Simulation summary

r2SCAN+U run on Ba3Mn7O10 (Pmmm) finished: density = 5.74 g/cm³, energy above competing phases = 28 meV/atom
DFT (r2SCAN) run on ordered PbHf0.5Ti0.5O3 (P4mm) finished: density = 9.02 g/cm³, energy above competing phases = 15 meV/atom, cohesive energy = 6.02 eV/atom
r2SCAN+rVV10 run on ordered Cd0.375Zn0.625Br2 (P21/m) finished: density = 4.54 g/cm³, energy above competing phases = 19 meV/atom, cohesive energy = 2.51 eV/atom
r2SCAN+rVV10 run on AuAlTe2 (I-42d) finished: density = 6.73 g/cm³, energy above competing phases = 47 meV/atom, cohesive energy = 3.44 eV/atom
r2SCAN+U run on NiPtRhIrO6 (R3) finished: density = 10.06 g/cm³, energy above competing phases = 144 meV/atom
r2SCAN+rVV10 run on Cs2CdGeTe4 (C2) finished: density = 4.88 g/cm³, energy above competing phases = 13 meV/atom, cohesive energy = 2.85 eV/atom
DFT (r2SCAN) run on Cs3YBiSb (Pmmm) finished: density = 4.22 g/cm³, energy above competing phases = 316 meV/atom, cohesive energy = 2.31 eV/atom, states at Fermi level = 0.56 per eV per atom
DFT (r2SCAN) run on Ca2Pt6B (Fm-3m) finished: density = 14.61 g/cm³, cohesive energy = 5.75 eV/atom, states at Fermi level = 0.45 per eV per atom
r2SCAN+rVV10 run on Bi2Ti2O7 (Ima2) finished: density = 7.35 g/cm³, energy above competing phases = 23 meV/atom, cohesive energy = 5.65 eV/atom
DFT (r2SCAN) run on Be3CoS4 (I-42m) finished: density = 2.88 g/cm³, energy above competing phases = 36 meV/atom, cohesive energy = 4.50 eV/atom
DFT (r2SCAN) run on ZnPt4S5 (I-4m2) finished: density = 8.86 g/cm³, energy above competing phases = 43 meV/atom, cohesive energy = 4.49 eV/atom
DFT (r2SCAN) run on MnHg2In4Sn2 (P2/m) finished: density = 8.41 g/cm³, energy above competing phases = 44 meV/atom, cohesive energy = 2.23 eV/atom, states at Fermi level = 0.40 per eV per atom
DFT (r2SCAN) run on MgGeN2 (I-42d) finished: density = 4.43 g/cm³, energy above competing phases = 27 meV/atom, cohesive energy = 4.50 eV/atom [experiment: MgGeN2 (Pna21): density = 4.41 g/cm³ (X-ray density, X-ray powder diffraction)]
r2SCAN+rVV10 run on Mg5OS4 (P3m1) finished: density = 2.63 g/cm³, energy above competing phases = 160 meV/atom, cohesive energy = 4.23 eV/atom
r2SCAN+rVV10 run on TlBiW2O8 (I-4) finished: density = 8.62 g/cm³, cohesive energy = 5.66 eV/atom
DFT (r2SCAN) run on La2ZnGaSiAsO2 (R3m) finished: density = 5.82 g/cm³, energy above competing phases = 103 meV/atom, cohesive energy = 5.06 eV/atom